Computed values

formula	space group	system	theory	remark	result	experimental value
(010)-oriented Ga4PAsSb2 surface	Cm	10.3-Å-thick slab	HSE06@PBE	-	CBM depth below vacuum 3.91 eV	-
NaTlF2	R-3m	manganese-on-sodium substitution, sublattice concentration 1/7	DFT-PBEsol	doubtful	ΔE_sub 2.06 eV	-
SnCs2Br2ClI3	Fmm2	-	PET-OMAD-S (machine-learned potential)	-	formation energy from the elements -1.26 eV/atom	-
MgKSb	P6_3mc	-	HSE06@PBE	-	calculated width of the largest electronic gap close to EF 1.252 eV; calculated HOMO-LUMO energy gap ΔEHL 1.252 eV	-
Na2TeO3	P-3	-	DFT-PBE	doubtful: it includes the strain energy of another functional's geometry	formation energy from the elements -1.33 eV/atom	Na2TeO3 (P21/c): formation enthalpy = -1003 kJ/mol
GaInAl2O6	R3	-	DFT-PBEsol	-	calculated bandgap 3.04 eV	-
(11-20)-oriented GaInNAs surface	P3m1	7.4-Å-thick slab	DFT-PBE	-	CBM depth below vacuum 4.39 eV	-
W2SeTe3	P3m1	neutral W vacancy (next to 3 Se and 3 Te), 24-atom cell	rev-vdW-DF2	-	mean radial displacement of the defect's first coordination shell (positive outward) 0.004 Å; largest displacement magnitude among host-lattice atoms 0.261 Å	-
Ru	Fm-3m	(001) surface, 13.1 Å film	DFT (LDA)	-	work function φ 5.26 eV	Ru (P63/mmc): work function = 5.52 eV ((001) face)
La3Pb7	Cmmm	-	DFT (LDA)	-	average DOS within approximately ±0.2 eV of the Fermi level 0.491 states/eV per atom	-
(001)-oriented Nb surface	-	6.6-Å-thick slab	DFT-PBE	-	specific surface energy 2.59 J/m2	Nb (Im-3m): mean surface energy = 2.1 J/m² (high temperature, printed temperature unit doubtful)
SnTiPb2O6	Amm2	neutral tin antisite on the lead site, 30-atom cell, chemical potentials of the pure elements	DFT-r2SCAN	doubtful: it includes the strain energy of another functional's geometry	formation enthalpy 0.38 eV	-